{"formula": "Mo2Ga3Al4", "sg": "C2/m", "xc": "DFT (r2SCAN)", "Re(ε) at 633 nm": 16, "ε_2 at 633 nm": 18}
{"formula": "V6C2N", "sg": "P-3m1", "xc": "DFT (r2SCAN)", "Re(ε) at 633 nm": 3.2, "ε_2 at 633 nm": 27}
{"formula": "YMg3Ni2", "sg": "C2/m", "xc": "DFT (r2SCAN)", "Re(ε) at 633 nm": -6.9, "ε_2 at 633 nm": 16}
{"formula": "MgNiPt2", "sg": "I4/mmm", "xc": "DFT (r2SCAN)", "Re(ε) at 633 nm": -5.5, "ε_2 at 633 nm": 22}
{"formula": "Y3Ru", "sg": "Pnma", "xc": "DFT (r2SCAN)", "Re(ε) at 633 nm": 2.7, "ε_2 at 633 nm": 21}
{"formula": "Cu4Zn3Al2", "sg": "P-3m1", "xc": "DFT (r2SCAN)", "Re(ε) at 633 nm": 1.7, "ε_2 at 633 nm": 33}
{"formula": "Ba2NiPdZn6", "sg": "Fm-3m", "xc": "DFT (r2SCAN)", "Re(ε) at 633 nm": 12, "ε_2 at 633 nm": 13}
{"formula": "CrRh3", "sg": "Pm-3m", "xc": "DFT (r2SCAN)", "Re(ε) at 633 nm": -24, "ε_2 at 633 nm": 27}
{"formula": "TiNi15Ge4", "sg": "P4/mmm", "xc": "DFT (r2SCAN)", "Re(ε) at 633 nm": -14, "ε_2 at 633 nm": 29}
{"formula": "CaY2Pd", "sg": "P4/mmm", "xc": "DFT (r2SCAN)", "Re(ε) at 633 nm": -7.6, "ε_2 at 633 nm": 13}
{"formula": "La3Ru2Si4", "sg": "C2/m", "xc": "DFT (r2SCAN)", "Re(ε) at 633 nm": 2.5, "ε_2 at 633 nm": 15}
{"formula": "Sr2CaPt7Al2", "sg": "R-3m", "xc": "DFT (r2SCAN)", "Re(ε) at 633 nm": -4.5, "ε_2 at 633 nm": 17}
{"formula": "ScAuZn11", "sg": "C2/m", "xc": "DFT (r2SCAN)", "Re(ε) at 633 nm": -6.0, "ε_2 at 633 nm": 24}
{"formula": "Sr4RhAg3", "sg": "Pmm2", "xc": "DFT (r2SCAN)", "Re(ε) at 633 nm": -3.9, "ε_2 at 633 nm": 14}
{"formula": "Ca2Ag12Al5", "sg": "R-3m", "xc": "DFT (r2SCAN)", "Re(ε) at 633 nm": -18, "ε_2 at 633 nm": 13}
{"formula": "Sc2CoCu", "sg": "P4/mmm", "xc": "DFT (r2SCAN)", "Re(ε) at 633 nm": 2.2, "ε_2 at 633 nm": 12}